Simulation summary

RbAuBr3 (space group C2/m) | r²SCAN and r²SCAN+rVV10 | static dielectric constant 14.8